Calculated properties

Within r2SCAN-L, NiTeS2 (R-3m) is found to have a density of electronic states g(E) within roughly 0.2 eV on either side of the Fermi level of 0.760 states/eV per atom and a Fermi velocity averaged over the Fermi surface of 4.739 10⁵ m/s.
WRu3 (I4/mmm) was studied in optB86b-vdW, where its density of electronic states g(E) within roughly 0.2 eV on either side of the Fermi level equals 0.865 states/eV per atom and its Fermi velocity averaged over the Fermi surface equals 4.894 10⁵ m/s.
The (010) face of InGa2N2As (Imm2) (5.4 Å thick film) was studied in r2SCAN+rVV10, where its density of electronic states g(E) within roughly 0.2 eV on either side of the Fermi level equals 0.192 states/eV per atom.
Within HSE06, the (001) face of Ag2In (Cmcm) (12.0 Å thick film) is found to have a density of electronic states g(E) within roughly 0.2 eV on either side of the Fermi level of 0.243 states/eV per atom.
The (100) face of BaAu2BiSb (P4/nmm) (7.4 Å thick film) was studied in SOGGA, where its density of electronic states g(E) within roughly 0.2 eV on either side of the Fermi level equals 0.427 states/eV per atom.
A (11-20)-oriented slab of PtB (thickness ≈ 9 Å, Ag substituted for the outermost Pt) was studied in r²SCAN, where its density of electronic states g(E) within roughly 0.2 eV on either side of the Fermi level equals 0.186 states/eV per atom.
Within optB88-vdW, the (001) surface of Pt2Pd8Sn (C2/m) (5.9 Å film) is found to have a density of electronic states g(E) within roughly 0.2 eV on either side of the Fermi level of 1.440 states/eV per atom.
Within HISS, the (110) face of NbWMo2 (F-43m) (9.0 Å thick film) (remark: doubtful) is found to have a density of electronic states g(E) within roughly 0.2 eV on either side of the Fermi level of 0.518 states/eV per atom.
Within HISS, the (110) face of Nb3Cr (Fm-3m) (6.7 Å thick film) (remark: doubtful) is found to have a density of electronic states g(E) within roughly 0.2 eV on either side of the Fermi level of 0.918 states/eV per atom.
Within r²SCAN, the (10-10) face of Y3PS2 (P-3m1) (13.5 Å thick film) is found to have a density of electronic states g(E) within roughly 0.2 eV on either side of the Fermi level of 0.365 states/eV per atom.
Within optB88-vdW, HfTiN2 (P6_3/mmc) is found to have a density of electronic states g(E) within roughly 0.2 eV on either side of the Fermi level of 0.060 states/eV per atom.
Within HSE06, the (11-20) face of BaAuGa2 (R-3m) (8.8 Å thick film) is found to have a density of electronic states g(E) within roughly 0.2 eV on either side of the Fermi level of 0.376 states/eV per atom.
Within PBEsol, the (110) face of Ta2Ru (P4/mmm) (4.5 Å thick film) (remark: doubtful) is found to have a density of electronic states g(E) within roughly 0.2 eV on either side of the Fermi level of 1.038 states/eV per atom.
The (0001) face of Nb4VSn2 (R-3m) (13.1 Å thick film) was studied in HSE06, where its density of electronic states g(E) within roughly 0.2 eV on either side of the Fermi level equals 0.450 states/eV per atom, its spin polarisation in the vicinity of the Fermi level equals 11.23 % and its maximum site-projected spin moment equals 1.620 Bohr magnetons.
Within PBEsol, the (110) face of Co2ZnSi (P4/mmm) (7.6 Å thick film) is found to have a density of electronic states g(E) within roughly 0.2 eV on either side of the Fermi level of 0.857 states/eV per atom.
The (110) face of Pd2B (Pnnm) (3.5 Å thick film) was studied in r2SCAN+SOC, where its density of electronic states g(E) within roughly 0.2 eV on either side of the Fermi level equals 0.452 states/eV per atom.